DFT results

Crystal, Space group, System, Theory, Remark, Result
intermetallic V2Ru5Ir, No. 38, -, PET-MAD-S 1.6 (machine-learned potential), -, E_form -0.25 eV atom⁻¹
scandium sulfide (Sc3S4), No. 139, -, DFT (PBEsol), -, volume per atom 19.0 Å3/atom
SbS2, C2/m, -, PET-OMat-S+D3(BJ) (machine-learned potential), -, lowest Γ-point phonon frequency excluding acoustic modes (imaginary reported as negative) 52.85 1/cm
yttrium rhodium nickel boride (YRh2NiB), No. 123, -, PET-OMat-S (machine-learned potential), -, volume per atom 14.2 Å3/atom
intermetallic Co4Ti3Ni, No. 229, -, r2SCAN+rVV10, -, net magnetization 0.35 μB/atom
In2Ga2S2TeSe, No. 6, -, PBEsol0, -, theoretical bandgap 2.58 eV
B3GaAs4, P3m1, on the lattice of B3GaP4, r2SCAN+D4, -, DOS near EF (about ±0.2 eV) 0.102 states/eV per atom
Ti2VC2Si, No. 186, -, PET-OMAD-S (machine-learned potential), -, c44 178.9 GPa; νH 0.219; longitudinal sound velocity vl (polycrystalline) 8.689 km/s; polycrystalline transverse sound velocity 5.212 km/s; θD^el 767.0 K
intermetallic Y4AgGa, No. 123, -, MACE-MPA-0 (machine-learned potential), -, lowest Γ-point phonon frequency excluding acoustic modes (imaginary reported as negative) 54.92 1/cm
intermetallic MnCu2Ga, No. 225, -, PET-OMat-S (machine-learned potential), -, bulk elastic modulus 122 GPa
Ga4In2PSb5, P3m1, -, r2SCAN meta-GGA, -, density 5.396 g/cc; average nearest-neighbor distance ⟨dNN⟩ 2.628 angstrom; lattice parameter along the a axis 4.362 angstrom; c 21.45 angstrom; mean distance d_avg of the 4 nearest atoms from the In site 2.770 angstrom
intermetallic ZrPd2Au, No. 69, -, rev-vdW-DF2, -, DOS near EF (about ±0.4 eV) 0.344 states/eV per atom
Ba3SrZn2Bi2Sb2, No. 6, -, HSE06 hybrid DFT, without LO-TO splitting, highest phonon wavenumber at q = 0 (without LO–TO splitting) 189 1/cm
Hf4PtZn, P4/mmm, -, PET-MAD-S 1.6 (machine-learned potential), -, bulk elastic modulus 120 GPa
Rb3K3TeS2Se3, No. 146, -1.5% uniaxial strain along [1-100], PET-OMat-S (machine-learned potential), -, volume per atom 38.2 Å3/atom
intermetallic Ti3Cu2Zn, No. 123, on the lattice of Sc3Cu2Zn, HSE06 hybrid DFT, -, DOS near EF (about ±0.2 eV) 0.489 states/eV per atom; spin polarisation in the vicinity of the Fermi level 1.59 %; highest spin magnetic moment among all atomic sites 1.033 μ_B
intermetallic CaLu2Ru, No. 123, on the lattice of CaY2Ru, r2SCAN meta-GGA, -, c-axis resistivity–mean free path product 14.93 10⁻¹⁶ Ω m²
SrCuP, P63/mmc, on the lattice of BaCuP, DFT (PBEsol), -, lowest Γ-point phonon frequency excluding acoustic modes (imaginary reported as negative) 73.85 1/cm
LaAg2GeSi, No. 107, +1.2% biaxial strain in the (001) plane, DFT (PBEsol), -, DOS near EF (about ±0.2 eV) 0.270 states/eV per atom; energy relative to the unstrained structure 2.723 meV per atom; average in-plane stress (tensile positive) 1.716 GPa
9R-BaRuO3, R-3m, +1.6% uniaxial strain along [0001], r2SCAN meta-GGA, -, DOS near EF (about ±0.4 eV) 0.585 states/eV per atom; energy relative to the unstrained structure 2.419 meV per atom; tension-positive uniaxial stress 3.491 GPa
RbH2SI, No. 51, -, r2SCAN meta-GGA, -, volume per atom 33.3 Å3/atom
NaLiZnTe2, P3m1, -, DFT-LDA, -, directional harmonic mean hole mass ⟨1/mh*⟩⁻¹ 0.339 mₑ
SrCuPtSn2, I-4m2, on the lattice of SrCuPtGe2, DFT (PBEsol), -, DOS near EF (about ±0.2 eV) 0.438 states/eV per atom; direction-averaged Drude plasma frequency 5.814 eV; Drude plasma frequency for light polarized in the basal plane 5.561 eV; Drude plasma energy ħω_p along the c axis 6.290 eV; orientation-averaged ρλ product 11.75 10⁻¹⁶ Ω m²; resistivity–mean free path product in the basal plane 12.24 10⁻¹⁶ Ω m²
LaNiGa5, P4/mmm, -, DFT-LDA, -, E_form -0.47 eV atom⁻¹